First-principles data

NiCsAs$_{2}$Te$_{7}$ in C2 by r²SCAN (remark: doubtful: it includes the strain energy of another functional's geometry) => formation energy from the elements -0.14 eV per atom
ZnLiNaS$_{2}$ in I-4m2 by WC => formation energy from the elements -1.04 eV per atom